Calculations on ZrPtPdMg in F-43m with PBEsol yield an elastic stiffness coefficient c44 of 59.98 GPa, a direction-averaged Drude plasma frequency of 5.380 eV, a direction-averaged ρλ of 9.497 10⁻¹⁶ Ω m², a Poisson's ratio νH in the Hill approximation of 0.381, a longitudinal sound velocity vl (polycrystalline) of 4.449 km/s and a vt (polycrystal) of 1.952 km/s.